Calculated properties

[r²SCAN+rVV10//rev-vdW-DF2] CH3CHOH adsorbed on Ir(111) precovered with 2.9 PF3 per nm², 1.03 nm² cell (remark: the same calculation in rev-vdW-DF2 missed its lab check on clean surfaces): E_f [CH₄(g)/H₂O(g)/H₂(g) reference] = 1.07 eV, adsorption energy relative to that on the clean surface (positive = destabilized) = -0.04 eV
[HISS] interstitial H near the interface of HfO2 on GaN(0001), 5.1 Å into the GaN from interface 2, the N face, (000-1), of GaN against HfO2, bonded to 1 N at charge +1, bonded to 3 Ga at charge -1, Fermi level at the VBM of GaN, against H2 molecules (remark: one site in one model; not checked against measurements): ΔEf, charge state +1 = -1.77 eV, ΔEf, charge state 0 = 3.13 eV, ΔEf, charge state -1 = 5.37 eV
[DFT-HSE06] interstitial B near the interface of HfO2/SiO2 on Si(001) (model 2), 0.0 Å into the amorphous SiO2 from interface 3, the second interface of SiO2 with HfO2, bonded to 2 O at charge +3, bonded to 2 Hf + 1 O at charge -1, Fermi level at the VBM of Si, against α-rhombohedral B (remark: one site in one model; a lower electronic state wasn't relaxed; a little of the charge lies in the stack's own bands; has a partly filled orbital; not checked against measurements): ΔEf, charge state -1 = 4.94 eV
[DFT-HSE06] interstitial H near the interface of Hf0.5Zr0.5O2/SiO2 on Si(001), 3.1 Å into the amorphous Hf0.5Zr0.5O2 from interface 2, the first interface of SiO2 with Hf0.5Zr0.5O2, bonded to 1 O at charge +1, bonded to 2 Hf + 1 Zr at charge -1, Fermi level at the VBM of Si, against H2 molecules (remark: one site in one model; not checked against measurements): ΔEf, charge state +1 = -0.82 eV, ΔEf, charge state -1 = 1.47 eV
[r²SCAN+rVV10//rev-vdW-DF2] chemisorbed H atom on acac-modified Mo(321) (ligand density 2.4 nm⁻²), 1.67 nm² cell, acac: acetylacetonate (remark: the same calculation in rev-vdW-DF2 missed its lab check on clean surfaces): energy of formation from H₂(g) = -0.90 eV
[optB88-vdW//rev-vdW-DF2] Al(acac)I adsorbed on Al/Cu-terminated θ-CuAl2(101), acac: acetylacetonate (remark: the same calculation in rev-vdW-DF2 missed its lab check): formation energy relative to Al(s), CH₄(g), H₂O(g), HI(g) and H₂(g) = 0.67 eV
[r²SCAN+rVV10//rev-vdW-DF2] adsorbed NH₂ on Si-terminated Mo₅Si₃(110) (remark: the same calculation in rev-vdW-DF2 missed its lab check): ΔE_form (ref. NH₃(g) and H₂(g)) = -1.29 eV
[HISS] O interstitial at the a-SiO₂/a-InGaZnO₄ interface, structural model 2, 6.3 Å into the amorphous InGaZnO4 from interface 2, bonded to 1 Ga + 1 In + 1 Zn at charge +2, bonded to 1 Ga + 1 In + 1 Zn at charge -2, Fermi level at the VBM of amorphous InGaZnO4, against O2 molecules (remark: one site in one model; the defect moves or rebonds away from this site; not checked against measurements): ΔEf, charge state 0 = 1.03 eV
[r²SCAN+rVV10//rev-vdW-DF2] Al(C₂H₅)Br adsorbed on the ZrAl₃(110) surface, D0₂₃ structure, Al-terminated (remark: the same calculation in rev-vdW-DF2 missed its lab check): formation energy taking Al(s), HBr(g), CH₄(g) and H₂(g) as the reference states = -0.92 eV
[DFT-r2SCAN] N on O's site near the interface of SiO2 on Si(001), 5.5 Å into the amorphous SiO2 from interface 2, at a site bonded to 2 Si, Fermi level at the VBM of Si, against N2 molecules and O2 molecules (remark: one site in one model; not checked against measurements): ΔEf, charge state 0 = 5.25 eV, ΔEf, charge state -1 = 5.09 eV
[DFT-HSE06] H interstitial near the o-HfO₂(100)/a-SiO₂ interface, 1.8 Å into the amorphous SiO2 from interface 1, bonded to 1 O at charge +1, bonded to 1 Si at charge -1, Fermi level at the VBM of orthorhombic HfO2, against H2 molecules (remark: one site in one model; not checked against measurements): ΔEf, charge state +1 = -3.37 eV, ΔEf, charge state -1 = 4.04 eV
[optB88-vdW//rev-vdW-DF2] CH₃C(O)₂CHC(CH₃)O_ads on platinum (111) (remark: the same calculation in rev-vdW-DF2 missed its lab check): E_f [CH₄(g)/H₂O(g)/H₂(g) reference] = 5.99 eV
[rev-vdW-DF2] Ni(tmeda)(CH3)Cl adsorbed on Al-terminated Ni2Al3(10-11), tmeda: tetramethylethylenediamine (remark: this method missed its lab check; a bond is so stretched that an adsorbate may be little more than its pieces): formation energy relative to Ni(s), CH₄(g), NH₃(g), HCl(g) and H₂(g) = 2.29 eV
[optB88-vdW//rev-vdW-DF2] Al(iPr-amd)(CH3) adsorbed on Al-terminated NiAl(100), iPr-amd: N,N'-diisopropylacetamidinate (remark: the same calculation in rev-vdW-DF2 missed its lab check): formation energy taking Al(s), CH₄(g), NH₃(g) and H₂(g) as the reference states = 3.43 eV
[DFT-r2SCAN] near-interface V_As at the cation-terminated In₀.₅Ga₀.₅As(001)/Al₂O₃ interface, 4.9 Å into the In0.5Ga0.5As from interface 1, the upper cation-terminated (001) face of In0.5Ga0.5As against Al2O3, at a site bonded to 2 Ga + 2 In, Fermi level at the VBM of In0.5Ga0.5As, against grey As (remark: one site in one model; includes a wider rearrangement of the stack; not converged with the cell's size; not checked against measurements): ΔEf, charge state 0 = 2.92 eV
[DFT-HSE06] interstitial O in amorphous Ga-Zn-O with an Ga/Zn atomic ratio of 1/5, at a site where it sits at charge 0 as a peroxide ion, one O bonded to Zn at 2.02, 2.03 and 2.10 Å, the other O to Zn at 1.96 and 2.16 Å, EF at the CBM, referenced to ½O₂ (remark: a learned potential made the glass; not checked against measurements, and a related check on crystals missed; a single hole may be bound too weakly; one site in one model; includes a lasting rearrangement of the glass): ΔEf (charge -1) = 0.17 eV
[r²SCAN+rVV10//rev-vdW-DF2] Hf/N-terminated HfN(100) with adsorbed COOH (remark: the same calculation in rev-vdW-DF2 missed its lab check): E_f [H₂O(g)/CH₄(g)/H₂(g) reference] = 0.50 eV
[optB88-vdW//rev-vdW-DF2] surface-bound SiIOCH₃ on (210)-oriented HfSi (silicon termination, axial lengths b < c < a) (remark: the same calculation in rev-vdW-DF2 missed its lab check): formation energy relative to CH₄(g), H₂O(g), SiH₄(g), HI(g) and H₂(g) = -2.05 eV
[DFT-r2SCAN] O vacancy near the interface of an Al₂O₃ and SiO₂ bilayer on Si(001), Al₂O₃ outermost, 2.2 Å into the amorphous SiO2 from interface 3, the second interface of SiO2 with Al2O3, at a site bonded to 1 Al + 1 Si, Fermi level at the VBM of Si, against O2 molecules (remark: one site in one model; not checked against measurements): ΔEf, charge state +1 = 6.97 eV, ΔEf, charge state 0 = 5.49 eV
[DFT-r2SCAN] In vacancy near the heterointerface of In₀.₅Ga₀.₅As grown pseudomorphically on InP(001), 2.2 Å into the In0.5Ga0.5As from interface 1, at a site bonded to 4 As, Fermi level at the VBM of In0.5Ga0.5As, against tetragonal In (remark: one site in one model; the defect moves or rebonds away from this site; not checked against measurements): ΔEf, charge state +3 = 3.57 eV, ΔEf, charge state +2 = 3.44 eV, ΔEf, charge state +1 = 2.86 eV
[r²SCAN+rVV10//rev-vdW-DF2] Ti(CH₂)(CH₃) on a C54 TiSi₂(131) surface terminated by both Si and Ti atoms (indexed with a < b < c) (remark: the same calculation in rev-vdW-DF2 missed its lab check): energy of formation from Ti(s), CH₄(g) and H₂(g) = -0.09 eV
[HSE06 (relaxed in HSE06)] substitutional F at the O site in a-InGaZnO with In:Ga:Zn = 3:1:1, O site with Ga–O = 1.87 Å and In–O = 2.18, 2.25, 2.30 Å before defect formation, EF = E_CBM, chemical potentials from ½F₂ and ½O₂ (remark: a learned potential made the glass; not checked against measurements; one site in one model): ΔEf (charge +1) = -0.75 eV
[HISS] vacant oxygen site near the boundary between the HfO₂ overlayer and gallium-terminated GaAs(001), 1.1 Å into the amorphous HfO2 from interface 2, the lower cation-terminated (001) face of GaAs against HfO2, at a site bonded to 1 Ga + 2 Hf, Fermi level at the VBM of GaAs, against O2 molecules (remark: one site in one model; includes a wider rearrangement of the stack; the defect moves or rebonds away from this site; not converged with the cell's size; a lower structure may be missing; not checked against measurements): ΔEf, charge state +2 = 1.02 eV
[HSE06+D3(BJ)] O vacancy near the interface between amorphous Al₂O₃ and monolayer WSe₂, Al₂O₃ on top, depth 4.8 Å in a-Al₂O₃ from interface 1, 3-fold Al-coordinated site, EF = EV(1L-WSe₂), O₂ molecule as reference (remark: one site in one model; not checked against measurements): ΔEf, charge state +1 = 6.32 eV, ΔEf, charge state 0 = 6.81 eV
[optB88-vdW//rev-vdW-DF2] surface species SiHN(C(CH₃)(NCH₃))(CH₃) on mixed-terminated (Co/Si) CoSi₂(110) (remark: the same calculation in rev-vdW-DF2 missed its lab check): E_f (vs. CH₄(g), NH₃(g), SiH₄(g), H₂(g)) = 2.31 eV
[rev-vdW-DF2] atomic Al adsorbed on Al/Rh-terminated RhAl(110) precovered with 5.9 Al(CH3) per nm², surface cell area 1.01 nm² (remark: this method missed its lab check on clean surfaces): ΔE_form vs. Al(s) = 0.43 eV, adsorption energy relative to that on the clean surface (positive = destabilized) = 1.03 eV
[DFT-HSE06] O interstitial near the amorphous HfO₂/amorphous In₂O₃ interface, 5.0 Å into amorphous In₂O₃ from interface 2, bonded to 2 In + 1 O at charge +2 and to 3 In at charge -2, EF at the VBM of amorphous In₂O₃, vs O₂ molecules (remark: one site in one model; its depth differs with its charge; not checked against measurements): ΔEf, charge state +2 = -2.33 eV
[optB88-vdW//rev-vdW-DF2] CH₃O on Ru(0001) with 9.8 preadsorbed O atoms per nm², surface cell area 1.02 nm² (remark: the same calculation in rev-vdW-DF2 missed its lab check on clean surfaces): E_f [CH₄(g)/H₂O(g)/H₂(g) reference] = 0.59 eV, adsorption energy relative to that on the clean surface (positive = destabilized) = 0.31 eV
[DD-PBE0] single added water, H₂O or 2OH, in amorphous In–Zn–O (In:Zn = 2:1 at.), at a site beside a void where it rests at charge 0 as two hydroxyls, with O bonded to In at 2.26 Å, In at 2.27 Å, In at 2.31 Å, and O bonded to Zn at 1.99 Å, In at 2.18 Å, Zn at 2.25 Å, Fermi level at the conduction band minimum, against water vapour (remark: a learned potential made the glass; not checked against measurements, and a related check on crystals missed; without dispersion; one site in one model): ΔEf (charge 0) = -1.63 eV
[DD-PBE0] single added water, H₂O or 2OH, in amorphous Ga–Zn–O (Ga:Zn = 1:2 at.), at a site beside a void where it rests at charge 0 as two hydroxyls, with O bonded to Ga at 1.86 Å, Ga at 1.88 Å, and O bonded to Zn at 2.01 Å, Zn at 2.06 Å, Zn at 2.07 Å, Fermi level at the conduction band minimum, against water vapour (remark: a learned potential made the glass; not checked against measurements, and a related check on crystals missed; without dispersion; one site in one model; includes a lasting rearrangement of the glass): ΔEf (charge 0) = -1.20 eV
[HISS] fluorine interstitial in a-In₂O₃, at a site where it rests at charge -1 as a fluoride ion, with F bonded to In at 2.20 Å, In at 2.27 Å, In at 2.45 Å, In at 2.48 Å, Fermi level at the conduction band minimum, against ½F2 (remark: a learned potential made the glass; not checked against measurements; one site in one model): ΔEf (charge -1) = -2.99 eV
[RPBE//rev-vdW-DF2] Al/Ru-terminated RuAl(110) with adsorbed CH₂C(O)CHC(CH₂)O (remark: the same calculation in rev-vdW-DF2 missed its lab check): E_f [CH₄(g)/H₂O(g)/H₂(g) reference] = 7.00 eV